{"formula": "(101) surface of α-cristobalite SiO2 with 4.9 Q³ silanols/nm²", "case": "band of the bend of OH bonded to Si (mixed with the Si-O stretch of OH bonded to Si; motion of the slab's own bonds; the lower in wavenumber of 2 such; one mode per cell) at the reacting site before the step O-SiMe3* + HfCl4 → O-HfCl3* + SiMe3Cl (earlier: SiMe3(NMe2) binds at O-H and loses NMe2 as HNMe2), simulation cell of 1.6 nm²", "xc": "r²SCAN+rVV10", "remark": "not checked against measurements", "infrared band strength per cell for out-of-plane polarisation [km/mol]": 0.4}